Computed values

Formula  Symmetry  Case  Functional  Remark  Result
HfZr$_{2}$MoN$_{4}$  No. 10  -  PET-OMat-S (machine-learned potential)  -  lowest optical phonon frequency at Γ (imaginary shown as negative) -109.0 cm^-1
V$_{2}$MoO$_{8}$  No. 35  biaxially strained by +1% in the (001) plane  DFT (r2SCAN)  -  lowest optical phonon frequency at Γ (imaginary shown as negative) -161.6 cm^-1; one-third of the trace of the high-frequency dielectric tensor 5.863; polarization-averaged long-wavelength refractive index 2.421
Be$_{2}$Cd$_{3}$Se$_{5}$  No. 160  -  MACE-MPA-0 (machine-learned potential)  -  lowest optical phonon frequency at Γ (imaginary shown as negative) 22.04 cm^-1
Sr$_{3}$Ti$_{2}$PbO$_{9}$  No. 164  -  MACE-MPA-0 (machine-learned potential)  -  lowest optical phonon frequency at Γ (imaginary shown as negative) -108.5 cm^-1
ordered Ge$_{0.75}$Si$_{0.25}$  No. 51  biaxially strained by +1.5% in the (010) plane  DFT (r2SCAN)  -  lowest optical phonon frequency at Γ (imaginary shown as negative) 75.88 cm^-1
PtS2Cl2  C2/m  +1.6% uniaxial strain along [010]  vdW-DF-cx  -  lowest optical phonon frequency at Γ (imaginary shown as negative) 106.5 cm^-1
Al3AsSb2  P3m1  -  PET-OMat-S (machine-learned potential)  -  lowest optical phonon frequency at Γ (imaginary shown as negative) 45.91 cm^-1
CsLiMnTe$_{2}$  No. 119  biaxially strained by -0.8% in the (001) plane  SevenNet-0 (machine-learned potential)  not the ground state  lowest optical phonon frequency at Γ (imaginary shown as negative) 32.60 cm^-1
ordered Cd$_{0.25}$Zn$_{0.75}$S$_{0.25}$Se$_{0.75}$  No. 156  at the lattice parameters of MgZn$_{3}$SSe$_{3}$  DFT (r2SCAN)  -  lowest optical phonon frequency at Γ (imaginary shown as negative) 31.19 cm^-1; one-third of the trace of the high-frequency dielectric tensor 6.137; polarization-averaged long-wavelength refractive index 2.477
RbLi₂YCl₆  R-3, No. 148  [0001], [1-100] shear strain component = +5.4%  hybrid DFT (HSE06)  -  lowest optical phonon frequency at Γ (imaginary shown as negative) 36.14 cm^-1
Ge7C  Cm  -  GFN1-xTB (tight binding)  -  lowest optical phonon frequency at Γ (imaginary shown as negative) -93.09 cm^-1
Ni$_{2}$Ga$_{2}$Pb  No. 164  -  DFT (r2SCAN)  -  lowest optical phonon frequency at Γ (imaginary shown as negative) 76.74 cm^-1
cubic rubidium magnesium trichloride  -  biaxially strained by -1% in the (110) plane  DFT (r2SCAN)  -  lowest optical phonon frequency at Γ (imaginary shown as negative) 72.73 cm^-1; one-third of the trace of the high-frequency dielectric tensor 2.723; polarization-averaged long-wavelength refractive index 1.650
IrWO$_{5}$  No. 38  -  MACE-MPA-0 (machine-learned potential)  -  lowest optical phonon frequency at Γ (imaginary shown as negative) 68.23 cm^-1
sodium ozonide  No. 4  +1% uniaxial deformation along [001]  DFT (PBEsol)  -  lowest optical phonon frequency at Γ (imaginary shown as negative) 76.03 cm^-1
YCd$_{2}$SbO$_{6}$  No. 146  -  DFT (PBEsol)  -  lowest optical phonon frequency at Γ (imaginary shown as negative) 86.58 cm^-1; one-third of the trace of the high-frequency dielectric tensor 4.667; polarization-averaged long-wavelength refractive index 2.160; refractive index difference n$_{e}$ − n$_{o}$ -0.057